Computed values

Compound	Space group	System	Theory	Remark	Result
PtZn2Ge	P63/mmc	-	mTASK	doubtful: the k-mesh, or the interpolation on it, may be too coarse	near-Fermi-level density of states (DOS, window half-width ≈ 0.2 eV) 0.157 states/eV per atom
Sn₃PbO₈	Pm, no. 6	-	DFT (r2SCAN)	-	unit-cell edge length a 5.443 Å; b-axis length 3.376 Å; c lattice constant 7.908 Å; ρ 7.902 g/cm^3; mean distance to the closest neighbouring atom 2.116 Å; interaxial angle β in the conventional cell 90.04 deg
AuCuFe₂O₄	P6̄m2, no. 187	biaxially strained by -1.2% in the (0001) plane	LAK	-	magnetic moment per atom 1.25 Bohr magnetons per atom
FePd₆Sb	P4/mmm, no. 123	(001) plane strained biaxially by +3%, remaining dimensions unchanged	DFT (LDA)	-	magnetic moment per atom 0.56 Bohr magnetons per atom
MnPd₄	P1̄, no. 2	ε = +1% along [010], all other strain components zero	DFT (LDA)	-	near-Fermi-level density of states (DOS, window half-width ≈ 0.4 eV) 1.131 states/eV per atom; maximum spin magnetic moment on a single atom 3.834 μ_B
HfMo₃Se₂Te₆	P3m1, no. 156	under uniaxial strain of -1.2% in the [0001] direction	r²SCAN+rVV10	-	cell volume per atom 25.3 Å³/atom
SnGaH₅	Immm, no. 71	-	DFT-PBEsol	-	near-Fermi-level density of states (DOS, window half-width ≈ 0.2 eV) 0.163 states/eV per atom
Mg2RuCu	P4/mmm	+2% biaxial strain in the (110) plane	hybrid DFT (HSE06)	-	cell volume per atom 15.3 Å³/atom
Mg₄CoSTe₄	I4̄, no. 82	-	hybrid DFT (HSE06)	doubtful: it includes the strain energy of another functional's geometry	formation energy -1.01 eV/atom
Ir₂GeB₂	I4/mmm, no. 139	-	hybrid DFT (HSE06)	-	calculated E_gap 0.00 eV
CoNi₅In₂	I4/mmm, no. 139	-	HISS	doubtful: the cell isn't fully relaxed	near-Fermi-level density of states (DOS, window half-width ≈ 0.2 eV) 0.256 states/eV per atom; spin polarisation near the Fermi level 0.28 %; shear modulus (VRH average) 40.77 GPa; Young's modulus (Voigt–Reuss–Hill average) 108.2 GPa; second-order elastic constant C11 157.1 GPa; second-order elastic constant C12 57.05 GPa
zircon-type gadolinium vanadate	-	biaxially strained by -0.75% in the (100) plane	DFT-PBEsol	-	magnetic moment per atom 1.17 Bohr magnetons per atom
PrNiSi	P4/nmm	-	PET-OMat-S (machine-learned potential)	-	shear modulus (VRH average) 33.33 GPa; Young's modulus (Voigt–Reuss–Hill average) 85.66 GPa; second-order elastic constant C11 137.8 GPa; second-order elastic constant C12 25.00 GPa; second-order elastic constant C13 52.63 GPa; second-order elastic constant C33 74.39 GPa
AgBiTe	C2/c, no. 15	-	HSE12	-	calculated lowest direct bandgap 0.868 eV
Cd3S2Te	P63mc	-	SevenNet-0 (machine-learned potential)	-	formation energy -0.56 eV/atom
La2YMn4Sn4	Immm	at 6 GPa	v2-sregTM	not the ground state	near-Fermi-level density of states (DOS, window half-width ≈ 0.4 eV) 0.891 states/eV per atom; spin polarisation near the Fermi level -52.37 %; maximum spin magnetic moment on a single atom 3.549 μ_B
ZnO2	Pa-3	+2% uniaxial strain along [110]	DFT-PBEsol	-	reflectance R at λ = 589 nm 13.99 %; real refractive index (589 nm) 2.195; extinction coefficient κ (λ = 589 nm) 0.000; real refractive index (193 nm) 2.141; extinction coefficient κ (λ = 193 nm) 0.565
Fe2Co2Pd3	R3m	-	SOGGA	-	magnetic moment per atom 1.41 Bohr magnetons per atom
KZn₄As₃	P4/mmm, no. 123	-	B1WC	-	calculated E_gap 0.83 eV
MgSnB₄	P6/mmm, no. 191	-	DFT (LDA)	doubtful: it includes the strain energy of another functional's geometry	formation energy 0.25 eV/atom
TaMnNi₂	P4/mmm, no. 123	-	PET-OMat-S (machine-learned potential)	-	K0 161 GPa
Co₃PtAl₂	Cm, no. 8	-	DFT (r2SCAN)	doubtful	formation energy -0.31 eV/atom
YLuSc₂O₆	P3̄m1, no. 164	-	MACE-MPA-0 (machine-learned potential)	-	formation energy -3.70 eV/atom
SrGeV₂O₈	P3̄, no. 147	-	DFT (r2SCAN)	-	electron band mass 2.86 m_e
HfInS₂	R3̄m, no. 166	-	SCAN	-	near-Fermi-level density of states (DOS, window half-width ≈ 0.2 eV) 0.386 states/eV per atom; mean Fermi speed 6.322 10⁵ m/s
stannite-type Cu₂CdSiTe₄	-	biaxially strained by -3% in the (100) plane	SOGGA11-X	-	calculated E_gap 2.85 eV
Ba2Fe2O5	P4/mmm	spins 90° spiral	hybrid DFT (HSE06)	doubtful	energy relative to the FM-initialized state -109.7 meV per Fe atom
Ca₂PbI₆	P3̄1m, no. 162	-	rev-vdW-DF2	-	cell volume per atom 40.9 Å³/atom
MgZn2O3	P-3m1	+0.8% biaxial strain in the (0001) plane	rigid-ion Morse (force field)	-	ΔE vs. the undeformed cell 1.360 meV atom⁻¹; average in-plane normal stress (+ tensile, − compressive) 2.922 GPa
GaAl₅As₄Sb₂	P3m1, no. 156	shear strain of +1.8% between the [0001] and [11̄00] directions	DFT-PBEsol	-	ΔE vs. the undeformed cell 0.678 meV atom⁻¹; shear stress τ 0.487 GPa
Zr₂Hf₂C₃N	R3̄m, no. 166	fixed Zr₂Ti₂C₃N cell	DFT (r2SCAN)	-	near-Fermi-level density of states (DOS, window half-width ≈ 0.2 eV) 0.136 states/eV per atom
VMo₂Se₆	P3̄1m, no. 162	-	r²SCAN+rVV10	-	ρ 6.469 g/cm^3; mean distance to the closest neighbouring atom 2.493 Å; unit-cell edge length a 5.753 Å; c lattice constant 6.419 Å; avg. NN distance at the Mo site (6 neighbors) 2.537 Å